Computed values

| Formula | Space group | Method | Mass-specific isochoric heat capacity at 298 K [J g⁻¹ K⁻¹] |
|---|---|---|---|
| CoSeO4·H2O | #15 | r2SCAN+U | 0.634 |